First-principles data

the gas-phase dissociative ionization e⁻ + WCl5(NHMe2) → WCl4(NHMe2)⁺ + Cl + 2 e⁻ was studied in ωB97M-V//ωB97X-D3(BJ) (remark: not checked against measurements), where its 0 K thermochemical limit for the reaction equals 10.17 eV.
Within B2GP-PLYP-D3(BJ)//ωB97X-D3(BJ), the gas-phase dissociative ionization e⁻ + Sn(NMe2)3 → Sn(NMe2)2 + NMe2⁺ + 2 e⁻ (remark: not checked against measurements; a ground state's spin is unsure; the ion is taken intact, though it has a lower isomer) is found to have a 0 K thermochemical limit for the reaction of 9.59 eV.
dissociative electron ionisation of isolated MoH₂F₂ to MoH₂F⁺ + F + 2e⁻ (cation rearranged) was studied in r2SCAN-D4//ωB97X-D3(BJ) (remark: not checked against measurements; a ground state's spin is unsure), where its 0 K thermochemical limit for the reaction equals 13.88 eV.
Within B2GP-PLYP-D3(BJ)//ωB97X-D3(BJ), the gas-phase dissociative ionization e⁻ + IrMe(CO)3 → Ir(CO)3⁺ + CH3 + 2 e⁻ (remark: not checked against measurements) is found to have a 0 K thermochemical limit for the reaction of 10.58 eV.
gas-phase negative ion formation via e⁻ + PCl₂(NCO) → PCl(NCO)⁻ + Cl was studied in r2SCAN-D4//ωB97X-D3(BJ) (remark: not checked against measurements), where its 0 K thermochemical limit for the reaction equals 1.73 eV.
I⁻ production by DEA to gas-phase MoI₅ with MoI₄ as the neutral fragment was studied in B2GP-PLYP-D3(BJ)//ωB97X-D3(BJ) (remark: not checked against measurements), where its 0 K thermochemical limit for the reaction equals -1.76 eV.
Within PBE0-D3(BJ)//ωB97X-D3(BJ), the gas-phase dissociative ionization e⁻ + GeMe(OMe)3 → GeMe(OMe)2⁺ + OCH3 + 2 e⁻ (remark: not checked against measurements) is found to have a 0 K thermochemical limit for the reaction of 10.33 eV.
Within r2SCAN-D4//ωB97X-D3(BJ), ion-pair production in the gas phase (e + NiOF → NiF⁺ + O⁻ + e) (remark: not checked against measurements) is found to have a 0 K thermochemical limit for the reaction of 12.29 eV.
Within CCSD(T)//ωB97X-D3(BJ), the As⁻ + NH₂ channel in DEA to As(NH₂) in the gas phase (remark: not checked against measurements; a ground state's spin is unsure) is found to have a 0 K thermochemical limit for the reaction of 1.78 eV.
the gas-phase dissociative electron attachment e⁻ + InMe2(NH3) → InMe(NH3) + CH3⁻ was studied in r2SCAN-D4//ωB97X-D3(BJ) (remark: not checked against measurements), where its 0 K thermochemical limit for the reaction equals 1.36 eV.
Within B2GP-PLYP-D3(BJ)//ωB97X-D3(BJ), the gas-phase ion-pair formation e⁻ + InMeEt → InMe⁺ + C2H5⁻ + e⁻ (remark: not checked against measurements) is found to have a 0 K thermochemical limit for the reaction of 8.48 eV.
Within PBE0-D3(BJ)//ωB97X-D3(BJ), dissociative ionization of gas-phase CH₂ClI by electron impact to give CH₂Cl⁺ + I + 2e⁻ is found to have a 0 K thermochemical limit for the reaction of 10.92 eV.
the gas-phase dissociative electron attachment e⁻ + Hdmpd → CH3CCHC(CH2)CH3 + CH3⁻ (parent molecule: 2,4-dimethyl-1,3-pentadiene) was studied in B2GP-PLYP-D3(BJ)//ωB97X-D3(BJ) (remark: not checked against measurements), where its 0 K thermochemical limit for the reaction equals 4.07 eV.
ion-pair production in the gas phase (e + MoCl₃I → MoCl₃⁺ + I⁻ + e) was studied in r2SCAN-D4//ωB97X-D3(BJ) (remark: not checked against measurements), where its 0 K thermochemical limit for the reaction equals 8.15 eV.
Within r2SCAN-D4//ωB97X-D3(BJ), electron-impact cracking of Mo(C₄H₆)(CO)₄ gas to Mo(C₄H₆)(CO)₃⁺ + CO + 2e⁻ (ligand: butadiene) (remark: not checked against measurements) is found to have a 0 K thermochemical limit for the reaction of 9.01 eV.
Within PBE0-D3(BJ)//ωB97X-D3(BJ), the gas-phase ion-pair formation e⁻ + CoCp(C2H4)2 → Co(C2H4)2⁺ + Cp⁻ + e⁻ (remark: not checked against measurements) is found to have a 0 K thermochemical limit for the reaction of 6.85 eV.
the ionizing electron–Zr(SiH₃)₄ collision yielding a rearranged Zr(SiH₃)₃ cation, neutral SiH₃ and 2 free electrons in the gas phase was studied in ωB97M-V//ωB97X-D3(BJ) (remark: not checked against measurements), where its 0 K thermochemical limit for the reaction equals 7.95 eV.
the gas-phase dissociative ionization e⁻ + PClBr2 → PBr2⁺ + Cl + 2 e⁻ was studied in ωB97M-V//ωB97X-D3(BJ) (remark: not checked against measurements), where its 0 K thermochemical limit for the reaction equals 11.63 eV.
Within B2GP-PLYP-D3(BJ)//ωB97X-D3(BJ), the gas-phase dissociative electron attachment e⁻ + GaH2(OMe) → GaH2 + OCH3⁻ (remark: not checked against measurements) is found to have a 0 K thermochemical limit for the reaction of 2.58 eV.
Within ωB97M-V//ωB97X-D3(BJ), the gas-phase dissociative electron attachment e⁻ + AsH(vinyl) → AsH + C2H3⁻ (remark: not checked against measurements) is found to have a 0 K thermochemical limit for the reaction of 2.32 eV.
the gas-phase dissociative ionization e⁻ + RuCp(SiH3)(CO)2 → RuCp(SiH3)(CO)⁺ + CO + 2 e⁻ was studied in r2SCAN-D4//ωB97X-D3(BJ) (remark: not checked against measurements), where its 0 K thermochemical limit for the reaction equals 9.40 eV.
the gas-phase dissociative ionization e⁻ + GeF4(SMe2) → GeF4⁺ + Me2S + 2 e⁻ was studied in r2SCAN-D4//ωB97X-D3(BJ) (remark: not checked against measurements), where its 0 K thermochemical limit for the reaction equals 14.88 eV.
Within r2SCAN-D4//ωB97X-D3(BJ), the gas-phase dissociative electron attachment e⁻ + Nb(NtBu)Cl → Nb(NtBu)⁻ + Cl (remark: not checked against measurements) is found to have a 0 K thermochemical limit for the reaction of 4.04 eV.
Within PBE0-D3(BJ)//ωB97X-D3(BJ), the gas-phase ion-pair formation e⁻ + TaO(NH2)3 → Ta(NH2)3⁺ + O⁻ + e⁻ (remark: not checked against measurements) is found to have a 0 K thermochemical limit for the reaction of 12.40 eV.
the gas-phase dissociative ionization e⁻ + ZnEt(OEt) → Zn(OEt)⁺ + C2H5 + 2 e⁻ was studied in CCSD(T)//ωB97X-D3(BJ) (remark: not checked against measurements), where its 0 K thermochemical limit for the reaction equals 11.17 eV.
Within PBE0-D3(BJ)//ωB97X-D3(BJ), dissociative ionization of gas-phase GaFI by electron impact to give GaF⁺ + I + 2e⁻ (remark: not checked against measurements) is found to have a 0 K thermochemical limit for the reaction of 11.38 eV.
the gas-phase dissociative electron attachment e⁻ + GeF(NH2) → Ge(NH2) + F⁻ was studied in ωB97M-V//ωB97X-D3(BJ) (remark: not checked against measurements), where its 0 K thermochemical limit for the reaction equals 2.18 eV.
the gas-phase dissociative ionization e⁻ + CF3CH=CF2 → CF2CHCF2⁺ + F + 2 e⁻ (parent molecule: 1,1,3,3,3-pentafluoropropene) was studied in r2SCAN-D4//ωB97X-D3(BJ), where its 0 K thermochemical limit for the reaction equals 12.24 eV.
Within PBE0-D3(BJ)//ωB97X-D3(BJ), the gas-phase dissociative ionization e⁻ + Ni(MeCp)(allyl) → Ni(allyl) + MeCp⁺ + 2 e⁻ (remark: not checked against measurements; a ground state's spin is unsure) is found to have a 0 K thermochemical limit for the reaction of 11.58 eV.
the gas-phase dissociative ionization e⁻ + ZnCl(OEt) → ZnCl⁺ + OEt + 2 e⁻ was studied in PBE0-D3(BJ)//ωB97X-D3(BJ) (remark: not checked against measurements; a structure keeps a stray imaginary mode), where its 0 K thermochemical limit for the reaction equals 12.25 eV.
the gas-phase dissociative ionization e⁻ + GeEt2Cl2 → GeEtCl2 + C2H5⁺ + 2 e⁻ was studied in PBE0-D3(BJ)//ωB97X-D3(BJ) (remark: not checked against measurements), where its 0 K thermochemical limit for the reaction equals 11.25 eV.
Within ωB97M-V//ωB97X-D3(BJ), the gas-phase dissociative electron attachment e⁻ + ZrEtCl2 → ZrCl2 + C2H5⁻ (remark: not checked against measurements) is found to have a 0 K thermochemical limit for the reaction of 3.25 eV.